O vacancy with 2 added F atoms near the amorphous HfO2/amorphous In3GaZn2O8 interface, a-In3GaZn2O8 side of interface 1, d = 6.4 Å by DFT-HSE06 (remark: one site in one model; a lower structure may be missing; not checked against measurements) → E_bind (>0 if bound) with respect to 2 separate F_i at 5.4 Å inside a-In3GaZn2O8, E_F at the a-In3GaZn2O8 valence-band maximum 1.64 eV, energy gained by binding 2 separate interstitial F atoms from 5.4 Å into a-In3GaZn2O8 (positive if bound), E_F at the middle of the a-In3GaZn2O8 band gap 1.64 eV